Calculated properties

With r²SCAN, we obtain for lutetium oxyhydroxide (space group P2₁/m, monoclinic) a conduction-band density-of-states effective mass of 0.43 m_e, an effective DOS Nc (T = 300 K) of 7.1e+18 cm^-3, an energy separation to the next conduction band of 0.63 eV, a hole mass of 1.7 m_e, a valence band DOS mass of 4.0 m_e and an effective valence band density of states (300 K) of 2e+20 cm^-3. With r²SCAN, we obtain for Sr₇CaIr₂O₁₂ (space group R32, rhombohedral) a conduction-band density-of-states effective mass of 4.1 m_e, an effective DOS Nc (T = 300 K) of 2.1e+20 cm^-3, a CB1–CB2 separation within the CBM spin channel of 0.01 eV, a spin splitting between the conduction band edges of 2.68 eV, a hole mass of 2.6 m_e and a valence band DOS mass of 3.5 m_e. Calculations on KNpF₈ (space group P4/nmm, tetragonal) with r²SCAN yield a conduction-band density-of-states effective mass of 37 m_e, an effective DOS Nc (T = 300 K) of 5.8e+21 cm^-3, an energy separation to the next conduction band of 0.00 eV, a hole mass of 9.2 m_e, a valence band DOS mass of 9.7 m_e and an effective valence band density of states (300 K) of 7.5e+20 cm^-3. Calculations on GeSi (space group P-6m2) with r²SCAN yield a conduction-band density-of-states effective mass of 2.0 m_e, an effective DOS Nc (T = 300 K) of 7.1e+19 cm^-3, an energy separation to the next conduction band of 0.46 eV, a hole mass of 0.36 m_e, a valence band DOS mass of 0.57 m_e and an effective valence band density of states (300 K) of 1.1e+19 cm^-3. Calculations on C₈H₁₀CuNS (space group R3, rhombohedral) with r2SCAN+rVV10 yield a conduction-band density-of-states effective mass of 2.2 m_e, an effective DOS Nc (T = 300 K) of 8.2e+19 cm^-3, an energy separation to the next conduction band of 0.22 eV, a hole mass of 9.5 m_e, a valence band DOS mass of 11 m_e and an effective valence band density of states (300 K) of 8.8e+20 cm^-3. Calculations on RaBeSiO4 (space group Cm) with r²SCAN yield a conduction-band density-of-states effective mass of 0.44 m_e, an effective DOS Nc (T = 300 K) of 7.2e+18 cm^-3, an energy separation to the next conduction band of 3.18 eV, a hole mass of 2.0 m_e, a valence band DOS mass of 5.6 m_e and an effective valence band density of states (300 K) of 3.4e+20 cm^-3. Calculations on HgTi2I6 (space group C2/m) with r2SCAN+U+rVV10 yield a conduction-band density-of-states effective mass of 4.0 m_e, an effective DOS Nc (T = 300 K) of 2e+20 cm^-3, a CB1–CB2 separation within the CBM spin channel of 0.00 eV, a spin splitting between the conduction band edges of 0.60 eV, a hole mass of 0.53 m_e and a valence band DOS mass of 0.44 m_e. Calculations on CuGaGeS₄ (space group I-4, tetragonal) with r²SCAN yield a conduction-band density-of-states effective mass of 0.65 m_e, an effective DOS Nc (T = 300 K) of 1.3e+19 cm^-3, an energy separation to the next conduction band of 0.73 eV, a hole mass of 1.3 m_e, a valence band DOS mass of 4.2 m_e and an effective valence band density of states (300 K) of 2.2e+20 cm^-3. With r2SCAN+rVV10, we obtain for C₃₁H₃₄Co₃O₆P₃ (space group P1, triclinic) a conduction-band density-of-states effective mass of 19 m_e, an effective DOS Nc (T = 300 K) of 2e+21 cm^-3, an energy separation to the next conduction band of 0.57 eV, a valence band DOS mass of 16 m_e, an effective valence band density of states (300 K) of 1.6e+21 cm^-3 and an energy spacing of the two uppermost valence bands of 0.00 eV. Calculations on SrZnGe₂O₆ (space group C2/c, monoclinic) with r²SCAN yield a conduction-band density-of-states effective mass of 0.38 m_e, an effective DOS Nc (T = 300 K) of 6e+18 cm^-3, an energy separation to the next conduction band of 2.02 eV, a hole mass of 5.0 m_e, a valence band DOS mass of 7.3 m_e and an effective valence band density of states (300 K) of 4.9e+20 cm^-3. Calculations on Rb2Nd2ZrSe6 (space group C2/m) with r2SCAN+rVV10 yield a conduction-band density-of-states effective mass of 0.93 m_e, an effective DOS Nc (T = 300 K) of 2.3e+19 cm^-3, an energy separation to the next conduction band of 0.24 eV, a hole mass of 0.74 m_e, a valence band DOS mass of 1.4 m_e and an effective valence band density of states (300 K) of 4.3e+19 cm^-3. With r2SCAN+rVV10, we obtain for K₃SmTb₂Te₆ (space group C2/m, monoclinic) a conduction-band density-of-states effective mass of 1.3 m_e, an effective DOS Nc (T = 300 K) of 3.8e+19 cm^-3, an energy separation to the next conduction band of 0.24 eV, a hole mass of 0.52 m_e, a valence band DOS mass of 1.0 m_e and an effective valence band density of states (300 K) of 2.5e+19 cm^-3. With r2SCAN+U, we obtain for Mn(NO3)2 (space group Pa-3) a conduction-band density-of-states effective mass of 11 m_e, an effective DOS Nc (T = 300 K) of 9.7e+20 cm^-3, a CB1–CB2 separation within the CBM spin channel of 0.00 eV, a hole mass of 5.2 m_e, a valence band DOS mass of 5.7 m_e and an effective valence band density of states (300 K) of 3.4e+20 cm^-3. With r²SCAN, we obtain for Gd₂VO₄(PO₄) (space group I-4m2, tetragonal) a conduction-band density-of-states effective mass of 1.3 m_e, an effective DOS Nc (T = 300 K) of 3.7e+19 cm^-3, a CB1–CB2 separation within the CBM spin channel of 0.30 eV, a spin splitting between the conduction band edges of 0.06 eV, a hole mass of 5.8 m_e and a valence band DOS mass of 5.0 m_e. Measurements on Cu2Se (α, Fm-3m) find a hole mass of 0.5 m_e. Calculations on Cu2Se (space group P43212) with r²SCAN yield a conduction-band density-of-states effective mass of 0.28 m_e, an effective DOS Nc (T = 300 K) of 3.7e+18 cm^-3, an energy separation to the next conduction band of 0.19 eV, a hole mass of 1.3 m_e, a valence band DOS mass of 3.3 m_e and an effective valence band density of states (300 K) of 1.5e+20 cm^-3. With r2SCAN+rVV10, we obtain for C₁₇H₁₃NO₄ (space group P2₁, monoclinic) a conduction-band density-of-states effective mass of 9.1 m_e, an effective DOS Nc (T = 300 K) of 6.9e+20 cm^-3, an energy separation to the next conduction band of 0.00 eV, a hole mass of 15 m_e, a valence band DOS mass of 10 m_e and an effective valence band density of states (300 K) of 8e+20 cm^-3. With r2SCAN+U, we obtain for MgCoMn3O8 (space group R-3m) a conduction-band density-of-states effective mass of 2.2 m_e, an effective DOS Nc (T = 300 K) of 8e+19 cm^-3, a CB1–CB2 separation within the CBM spin channel of 0.01 eV, a spin splitting between the conduction band edges of 0.55 eV, a hole mass of 3.9 m_e and a valence band DOS mass of 4.1 m_e. With r2SCAN+rVV10, we obtain for Cs₃TlU₂Se₆ (space group C2/m, monoclinic) a conduction-band density-of-states effective mass of 9.1 m_e, an effective DOS Nc (T = 300 K) of 6.9e+20 cm^-3, a CB1–CB2 separation within the CBM spin channel of 0.05 eV, a hole mass of 3.1 m_e, a valence band DOS mass of 3.5 m_e and an effective valence band density of states (300 K) of 1.6e+20 cm^-3. With r2SCAN+U+rVV10, we obtain for Fr₂KCrCl₆ (space group Fm-3m, cubic) a conduction-band density-of-states effective mass of 2.9 m_e, an effective DOS Nc (T = 300 K) of 1.3e+20 cm^-3, a CB1–CB2 separation within the CBM spin channel of 0.04 eV, a hole mass of 11 m_e, a valence band DOS mass of 12 m_e and an effective valence band density of states (300 K) of 1.1e+21 cm^-3. Calculations on Tl₂Ag₂ThS₄ (space group C2/m, monoclinic) with r2SCAN+rVV10 yield a conduction-band density-of-states effective mass of 0.38 m_e, an effective DOS Nc (T = 300 K) of 5.8e+18 cm^-3, an energy separation to the next conduction band of 1.11 eV, a hole mass of 1.8 m_e, a valence band DOS mass of 2.3 m_e and an effective valence band density of states (300 K) of 8.5e+19 cm^-3. Calculations on Na2LiTlF6 (space group P21/c) with r²SCAN yield a conduction-band density-of-states effective mass of 0.87 m_e, an effective DOS Nc (T = 300 K) of 2e+19 cm^-3, an energy separation to the next conduction band of 0.88 eV, a hole mass of 11 m_e, a valence band DOS mass of 19 m_e and an effective valence band density of states (300 K) of 2e+21 cm^-3. Calculations on AgClF₂ (space group P-1, triclinic) with r2SCAN+rVV10 yield a conduction-band density-of-states effective mass of 7.3 m_e, an effective DOS Nc (T = 300 K) of 5e+20 cm^-3, a CB1–CB2 separation within the CBM spin channel of 2.40 eV, a hole mass of 9.8 m_e, a valence band DOS mass of 15 m_e and an effective valence band density of states (300 K) of 1.5e+21 cm^-3. With r²SCAN, we obtain for KTlUO4 (space group I4mm) a conduction-band density-of-states effective mass of 43 m_e, an effective DOS Nc (T = 300 K) of 7e+21 cm^-3, an energy separation to the next conduction band of 0.07 eV, a hole mass of 2.5 m_e, a valence band DOS mass of 4.1 m_e and an effective valence band density of states (300 K) of 2.1e+20 cm^-3. Calculations on SrB₂S₄ (space group R-3, rhombohedral) with r²SCAN yield a conduction-band density-of-states effective mass of 5.1 m_e, an effective DOS Nc (T = 300 K) of 2.9e+20 cm^-3, an energy separation to the next conduction band of 0.00 eV, a hole mass of 3.4 m_e, a valence band DOS mass of 8.3 m_e and an effective valence band density of states (300 K) of 6e+20 cm^-3. Calculations on Na2Sc2TiSe6 (space group C2/m) with r²SCAN yield a conduction-band density-of-states effective mass of 3.3 m_e, an effective DOS Nc (T = 300 K) of 1.5e+20 cm^-3, an energy separation to the next conduction band of 0.05 eV, a hole mass of 0.46 m_e, a valence band DOS mass of 1.1 m_e and an effective valence band density of states (300 K) of 2.8e+19 cm^-3. Calculations on Mg₃PtH₆ (space group Cmc2₁, orthorhombic) with r²SCAN yield a conduction-band density-of-states effective mass of 2.9 m_e, an effective DOS Nc (T = 300 K) of 1.2e+20 cm^-3, an energy separation to the next conduction band of 0.23 eV, a hole mass of 0.75 m_e, a valence band DOS mass of 1.1 m_e and an effective valence band density of states (300 K) of 3.1e+19 cm^-3. Calculations on Cs₃GeS₃ (space group C2/m, monoclinic) with r2SCAN+rVV10 yield a conduction-band density-of-states effective mass of 1.2 m_e, an effective DOS Nc (T = 300 K) of 3.4e+19 cm^-3, an energy separation to the next conduction band of 0.64 eV, a hole mass of 1.7 m_e, a valence band DOS mass of 2.4 m_e and an effective valence band density of states (300 K) of 9.3e+19 cm^-3. With r²SCAN, we obtain for Bi₃W₂SbO₁₂ (space group P1, triclinic) a conduction-band density-of-states effective mass of 3.2 m_e, an effective DOS Nc (T = 300 K) of 1.5e+20 cm^-3, an energy separation to the next conduction band of 0.83 eV, a hole mass of 4.1 m_e, a valence band DOS mass of 5.2 m_e and an effective valence band density of states (300 K) of 3e+20 cm^-3. Measurements on SnS (orthorhombic, Pnma) find a hole mass of 0.95 m_e (density-of-states). Calculations on tin(II) sulfide (space group P2₁2₁2₁, orthorhombic) with r2SCAN+rVV10 yield a conduction-band density-of-states effective mass of 1.1 m_e, an effective DOS Nc (T = 300 K) of 3e+19 cm^-3, an energy separation to the next conduction band of 0.00 eV, a hole mass of 0.75 m_e, a valence band DOS mass of 1.6 m_e and an effective valence band density of states (300 K) of 5e+19 cm^-3. Calculations on K₆GeBr₈ (space group R-3, rhombohedral) with r2SCAN+rVV10 yield a conduction-band density-of-states effective mass of 5.5 m_e, an effective DOS Nc (T = 300 K) of 3.2e+20 cm^-3, an energy separation to the next conduction band of 0.04 eV, a hole mass of 15 m_e, a valence band DOS mass of 7.6 m_e and an effective valence band density of states (300 K) of 5.3e+20 cm^-3. With r2SCAN+U, we obtain for Co₃OF₅ (space group P-1, triclinic) a conduction-band density-of-states effective mass of 5.1 m_e, an effective DOS Nc (T = 300 K) of 2.9e+20 cm^-3, a CB1–CB2 separation within the CBM spin channel of 0.04 eV, a spin splitting between the conduction band edges of 2.25 eV, a hole mass of 13 m_e and a valence band DOS mass of 9.4 m_e. With r²SCAN, we obtain for Li₂SrPaF₈ (space group I-4, tetragonal) a conduction-band density-of-states effective mass of 28 m_e, an effective DOS Nc (T = 300 K) of 3.6e+21 cm^-3, a CB1–CB2 separation within the CBM spin channel of 0.11 eV, a spin splitting between the conduction band edges of 0.65 eV, a valence band DOS mass of 32 m_e and an effective valence band density of states (300 K) of 4.5e+21 cm^-3.